[HSE06 with 15% exact exchange] FeKTe2 (space group C2/m), share: 15: energy gap Eg from HSE06 with a mixing parameter of 15% = 0.99 eV
[HSE06 with 15% exact exchange] Ti2Lu2O5Se2 (space group I4/mmm), share: 15: energy gap Eg from HSE06 with a mixing parameter of 15% = 0.83 eV